When the (100) surface plane of Mo₂RuNi intermetallic in I4/mmm, #139 (film thickness 5.7 Å) is calculated with r²SCAN, the surface energy is 3.10 J m⁻².

When the (100) surface of Ti5Te in Cmmm (8.1 Å film) is calculated with PBEsol, the surface energy is 1.58 J m⁻².